Compound & Symmetry & Case & Functional & Remark & Result & expt. \\
\hline
Ruddlesden–Popper Zr2Ba3O7 & - & +1.5% shear strain between [110] and [001] & PET-OMAD-S (machine-learned potential) & - & strain energy 0.616 meV atom⁻¹; shear stress τ 0.830 GPa & - \\
VInAg2F7 & Imma, No. 74 & - & r2SCAN & - & magnetic moment per atom 0.25 μ_B/atom & - \\
Nb2HfSi6 & C222 & - & revPBE & - & electronic DOS in a window of about ±0.2 eV centered on the Fermi energy 0.236 states/eV per atom & - \\
Ni6MgP4 & P-6m2, No. 187 & - & PBE & - & a-axis lattice constant 6.657 Å; c-axis lattice parameter 3.439 Å & - \\
ordered In0.75Ga0.25Te & I422, No. 97 & at 0.5 GPa & r2SCAN & - & relative change in volume ΔV/V0 -2.058 % & - \\
Sr2MgIrO6 & Fm-3m & +2% biaxial strain in the (111) plane & PBE & - & a-axis lattice constant 8.025 Å; volumetric mass density 6.272 g/cm³; mean nearest-neighbour distance 2.129 Å; minimum distance from Sr to its nearest neighbors 2.782 Å; longest Sr bond length in the first coordination shell 2.870 Å; strain perpendicular to the (111) plane -1.401 % & - \\
MoCaS2Cl & I-4m2, No. 119 & - & LDA & - & formation energy from the elements -1.23 eV atom⁻¹ & - \\
ordered Sn0.125Ge0.875 & P-43m, No. 215 & on the lattice of SnSi7 & PET-OMAD-S (machine-learned potential) & - & bulk modulus K 101 GPa & - \\
CsRbLi4Cl6 & C2/m & - & LDA & - & orientationally averaged effective hole mass (harmonic average) 1.204 m_e & - \\
Zn2BeS2Se & P3m1, No. 156 & - & PET-OMAD-S (machine-learned potential) & - & average volume per atom 18.5 Å3/atom & - \\
SnPb3S2Se2 & Pmmm, No. 47 & - & PBE & - & bulk modulus K 50 GPa & - \\
rhombohedral Al4C3 & - & - & r2SCAN & - & orientationally averaged effective hole mass (harmonic average) 0.725 m_e & - \\
sinoite (Si2N2O) & - & at 5 GPa & PBEsol & - & me* 0.46 m_e & - \\
ZnS & P63mc, No. 186 & +3% biaxial strain in the (0001) plane & PBEsol & - & strain perpendicular to the (0001) plane -1.860 % & - \\
Ge5C3 & Amm2 & - & GFN1-xTB (tight binding) & - & lowest zone-center optical phonon frequency (negative if imaginary) -780.3 cm-1 & - \\
GeSiO4 & R-3m & - & HSE06@PBE & - & theoretical energy band gap 5.62 eV & - \\
ordered In0.5Ga0.5Se & - & 2D form & PBE+D3 & doubtful & CBM depth below vacuum 4.53 eV & - \\
CdBe3O4 & I-42m, No. 121 & on the lattice of Be3MgO4 & r2SCAN & doubtful & orientationally averaged effective hole mass (harmonic average) 1.101 m_e & - \\
bcc Fe & - & - & PBE & - & Fermi-level density of states 1.029 states/eV per atom; average electron speed at the Fermi level 3.834 10⁵ m/s; degree of spin polarisation around EF 47.32 %; maximum local spin moment 2.289 Bohr magnetons & ordered moment = 2.2 μB (bcc, for Fe, 0 K, neutron diffraction) \\
NbHfO4 & Cmmm & - & PET-OMat-S (machine-learned potential) & without LO-TO splitting & ω_max(Γ) 747 cm-1 & - \\
CrWO6 & Pmm2, No. 25 & on the lattice of WMoO6 & r2SCAN & doubtful & electronic DOS in a window of about ±0.2 eV centered on the Fermi energy 0.187 states/eV per atom & - \\
Hg2STe & P3m1 & -0.5% biaxial strain in the (0001) plane & PBEsol & - & strain energy 0.361 meV atom⁻¹; avg. in-plane stress (+ = tension) -0.389 GPa & - \\
zinc-blende AlP & - & +2.25% biaxial strain in the (001) plane & r2SCAN & - & strain energy 8.391 meV atom⁻¹; avg. in-plane stress (+ = tension) 2.911 GPa & - \\
SrAl2Si2 & P-3m1 & at 6 GPa & PBE+D3 & - & electronic DOS in a window of about ±0.2 eV centered on the Fermi energy 0.131 states/eV per atom & - \\